First-principles data

TiN in Fm-3m, on the lattice of InN / DFT-PBEsol / ⟨d_NN⟩ 2.327 Å / average of the 6 shortest interatomic distances from the Ti site 2.327 Å
orthorhombic PbSrHf2O6 in No. 25, on the lattice of BaSrHf2O6 / DFT-PBE / ⟨d_NN⟩ 2.173 Å / average of the 12 shortest interatomic distances from the Pb site 3.020 Å
ScCuSTe in Pmm2, -3% uniaxial strain along [001], other dimensions held / DFT-r2SCAN / ⟨d_NN⟩ 2.451 Å / minimum first-shell distance around S 2.318 Å / maximum first-shell S–neighbour separation r_max 2.433 Å
Bi3SbTe6, nanosheet, +3.2% biaxial strain in its plane / DFT-r2SCAN / ⟨d_NN⟩ 3.078 Å / thickness between the outermost atoms 7.285 Å / minimum first-shell distance around Bi 3.047 Å / maximum first-shell Bi–neighbour separation r_max 3.359 Å
AlCu in P4/mmm, +2% biaxial strain in the (110) plane, other dimensions held / DFT-PBE / ⟨d_NN⟩ 2.628 Å / minimum first-shell distance around Cu 2.628 Å / maximum first-shell Cu–neighbour separation r_max 2.890 Å
cubic yttrium monosulfide in No. 225, on the lattice of YSe / DFT-PBEsol / ⟨d_NN⟩ 2.842 Å / average of the 6 shortest interatomic distances from the S site 2.842 Å
Sr2N in R-3m, on the lattice of Ba2N / r²SCAN+D3(BJ) / ⟨d_NN⟩ 2.672 Å / average of the 3 shortest interatomic distances from the Sr site 2.672 Å
CaAu2Se4 in I41/a, on the lattice of SrAu2Se4 / DFT (LDA) / ⟨d_NN⟩ 2.550 Å / average of the 8 shortest interatomic distances from the Ca site 3.075 Å
tetragonal zirconium germanate in No. 115, on the lattice of ZrNbO4 / DFT-PBEsol / ⟨d_NN⟩ 1.995 Å / average of the 8 shortest interatomic distances from the Ge site 2.179 Å
cubic Fe4C in No. 221, on the lattice of Fe4N / DFT (LDA) / ⟨d_NN⟩ 1.974 Å / average of the 6 shortest interatomic distances from the C site 1.823 Å
orthorhombic Pd2Au in No. 71, +2.25% shear strain between [100] and [010] / DFT-PBEsol / ⟨d_NN⟩ 2.759 Å / minimum first-shell distance around Au 2.769 Å / maximum first-shell Au–neighbour separation r_max 2.814 Å
monoclinic ordered Ge0.4Si0.6 in No. 8, -3% biaxial strain in the (010) plane, other dimensions held / DFT-PBEsol / ⟨d_NN⟩ 2.322 Å / minimum first-shell distance around Si 2.295 Å / maximum first-shell Si–neighbour separation r_max 2.365 Å